With DFT-r2SCAN, we obtain for neutral Ru_Cu (site 3 of 3) in tetragonal Cu₃RuZn₄ (P4/mmm) (relative to the pure elements, supercell of 32 atoms) a formation energy of 0.55 eV.
With DFT-r2SCAN, we obtain for the (100) surface of BaAu2GaAl (P4/nmm) (4.6 Å film) a surface energy of 0.74 J/m².
With DFT-r2SCAN, we obtain for monoclinic Co₂MnNi₉Pd₃ (Cm) a magnetic moment of 0.95 μB per atom.
With WC, we obtain for orthorhombic La₃Sn₂Zn₂ (100) (Immm) (8.9 Å slab) (remark: doubtful: it includes the strain energy of another functional's geometry) a surface energy of 1.24 J/m².